[HSE03] Hf5N4 in R-3m: density of electronic states g(E) within roughly 0.4 eV on either side of the Fermi level = 0.376 states/eV per atom
[HSE12s] Zr5Rh2Pt in Fmmm: density of electronic states g(E) within roughly 0.4 eV on either side of the Fermi level = 0.893 states/eV per atom
[HSE] AuPd3Ca2Si4 in P-4m2, no. 115, cadmium-for-gold substitution, sublattice concentration 1/4: density of electronic states g(E) within roughly 0.4 eV on either side of the Fermi level = 0.361 states/eV per atom
[BEEF-vdW] La3Ag2 in Fmmm: density of electronic states g(E) within roughly 0.4 eV on either side of the Fermi level = 1.340 states/eV per atom
[rVV10] PdTa2Se6 in C2/m, no. 12, sulfur-for-selenium substitution (site 2 of 3), sublattice concentration 1/18: density of electronic states g(E) within roughly 0.4 eV on either side of the Fermi level = 0.195 states/eV per atom
[HSEsol] Al9Ru2Y3 in Immm, no. 71: density of electronic states g(E) within roughly 0.4 eV on either side of the Fermi level = 0.312 states/eV per atom
[GGA-PBEsol] Ti3O4 in I4/mmm, N substituting for O (4-fold site), 1 in 20: density of electronic states g(E) within roughly 0.4 eV on either side of the Fermi level = 0.333 states/eV per atom
[rev-vdW-DF2] Mo2TaW6Nb3 in Immm, no. 71: density of electronic states g(E) within roughly 0.4 eV on either side of the Fermi level = 0.487 states/eV per atom
[GGA-PBEsol] IrMoSi in Pnma, no. 62, aluminum-for-silicon substitution, sublattice concentration 1/8: density of electronic states g(E) within roughly 0.4 eV on either side of the Fermi level = 0.728 states/eV per atom
[r²SCAN] InRh2P in Pmmn, no. 59, neutral antisite rhodium on the indium sublattice, supercell of 32 atoms: density of electronic states g(E) within roughly 0.4 eV on either side of the Fermi level = 0.404 states/eV per atom
[HSE12s] Ni4CaO8 in R-3m, no. 166, sulfur-for-nickel substitution (site 1 of 2), sublattice concentration 1/8 (remark: doubtful: the run may have ended in a false, metastable or unconverged electronic or spin state): density of electronic states g(E) within roughly 0.4 eV on either side of the Fermi level = 0.063 states/eV per atom, spin polarisation of the electronic states near the Fermi level = 66.56 %
[r²SCAN] Ga4AsBi3 in P-43m, no. 215, neutral arsenic vacancy, supercell of 32 atoms: density of electronic states g(E) within roughly 0.4 eV on either side of the Fermi level = 0.373 states/eV per atom